Computed values

We ran PBEsol on a zinc dopant on a gallium site (site 2 of 2) in ordered Ga0.75Al0.25As0.5Sb0.5 [C2, No. 5] (site fraction 1/12) and found that its ΔE_sub is 0.5 eV. When an iodine dopant on a tellurium site (site 1 of 2) in LaYCu2O2Te2 [P4mm, No. 99] (site fraction 1/8) is calculated with PET-OMAD-S (machine-learned potential), the ΔE_sub is -0.1 eV. When a lead dopant on a bismuth site (site 2 of 3) in ordered Ba0.5Sr0.5MgBi2 [I4mm, No. 107] (site fraction 1/20) is calculated with r2SCAN+rVV10 (remark: doubtful), the net μ_spin per cell is 0.448 μB and the largest atomic spin magnetic moment is 0.026 μB. When WMo2O6 [P42/mnm] is calculated with PBEsol+DMFT, the long-time d-shell moment in the paramagnet (maximum over sites) is 0.211 μB, the highest instantaneous on-site magnetic moment of the d electrons is 1.663 μB and the quasi-particle mass in units of the bare band mass is 1.181. When ordered CsNa0.5Li0.5Te0.25Se0.75 [Fmm2, No. 42] is calculated with PET-OMat-S+D3(BJ) (machine-learned potential), the speed of sound (shear waves, polycrystal) is 1.546 km s⁻¹ and the elastic Debye temperature θD is 161.3 K. When a Nb2Te3(010) slab [P21/m, No. 11] (8.9 Å thick) is calculated with PET-OMat-S (machine-learned potential), the surface energy per unit area is 0.7 J m-2. When neutral interstitial aluminum in LaPt3Al2 [P6/mmm, No. 191] (36-atom simulation cell, with respect to the elemental phases) is calculated with TM (remark: doubtful: it includes the strain energy of another functional's geometry), the defect formation energy is 1.4 eV. When a Ti2Cr2C3N(11-20) slab [R-3m, No. 166] (4.4 Å thick) is calculated with HISS, the DOS within ~0.2 eV of EF is 0.222 states/eV per atom.